B2Al2NP3 (P3m1), -0.5% uniaxial strain along [11-20] by PET-OMat-S (machine-learned potential) → volume 13.5 Å³ per atom
AlCuTe₂ (R3m, No. 160) by AM05 → volume 27.8 Å³ per atom
PtHf₂S₆ (C2/m, No. 12), at 6 GPa by rVV10 → volume 19.7 Å³ per atom
Ag₅F₄I (I4/m, No. 87) by DFT-PBEsol → volume 16.7 Å³ per atom
Pb₃Ga₃Au₄ (P3m1, No. 156) by DFT-PBEsol → volume 22.6 Å³ per atom
NiPt₂Zr₃Si₃ (Imm2, No. 44) by DFT-r2SCAN → volume 18.1 Å³ per atom
Ir₁₂PtNi (P1̄, No. 2) by PET-OMat-S (machine-learned potential) → volume 14.4 Å³ per atom
Al₃GaN₂P₂ (P3m1, No. 156), +0.75% biaxial strain in the (11-20) plane by OFR2 → volume 15.4 Å³ per atom
PtCuNb₁₆ (Cmmm, No. 65), +0.8% biaxial strain in the (010) plane by PET-OMat-S (machine-learned potential) → volume 17.9 Å³ per atom
AlIn₃SbP₂As (Ima2, No. 46), +1% biaxial strain in the (001) plane by DFT-r2SCAN → volume 27.4 Å³ per atom
InYOSe₂ (P4/nmm, No. 129) by OFR2 → volume 20.8 Å³ per atom
MnMgSe₂ (P4̄m2, No. 115) by DFT-PBEsol → volume 25.3 Å³ per atom
CoPtNi2Si5 (Imm2), +4.5% biaxial strain in the (001) plane by DFT-PBEsol → volume 13.7 Å³ per atom
Ir₃Ca₂Si (R3̄m, No. 166) by DFT-PBEsol → volume 16.9 Å³ per atom
Sn₂AuNi₉ (P4/mmm, No. 123) by DFT-PBEsol → volume 12.3 Å³ per atom
Ti₇HfO₁₆ (P1, No. 1), -2% uniaxial strain along [001] by DFT-r2SCAN → volume 11.0 Å³ per atom
Pt2TeSe6 (P-31m) by DFT-PBEsol → volume 21.4 Å³ per atom
GaNi₄Ge₃ (R3, No. 146) by SevenNet-l3i5 (machine-learned potential) → volume 12.9 Å³ per atom
Rb₃SeO₄F (I4/mcm, No. 140) by SevenNet-0 (machine-learned potential) → volume 20.4 Å³ per atom
CdGe₂ZnO₄ (Cmmm, No. 65) by DFT-PBEsol → volume 12.0 Å³ per atom
Ca3Sc3Si2TaO14 (P321) by MACE-MPA-0 (machine-learned potential) → volume 13.4 Å³ per atom
Au₂TeS (Cmc2₁, No. 36) by DFT-r2SCAN (remark: doubtful: it relaxed to a cell whose proportions differ from the given one's by over 8%) → volume 25.4 Å³ per atom
Ni₂Ag₃Mo₅ (Cm, No. 8), at 10 GPa by DFT-r2SCAN → volume 14.4 Å³ per atom
SnMgP₂O₈ (C2/m, No. 12) by DFT-r2SCAN → volume 11.3 Å³ per atom